First-principles data

According to HSE06, an O vacancy near the SiO2/Si0.5Ge0.5(001) interface, Si0.5Ge0.5 coherently strained to Si (d = 5.6 Å from interface 1 into a-SiO2, local coordination 2 × Si) (remark: one site in one model; shallow levels aren't counted) has a charge state stable throughout the band gap of Si0.5Ge0.5 of 0.00 e.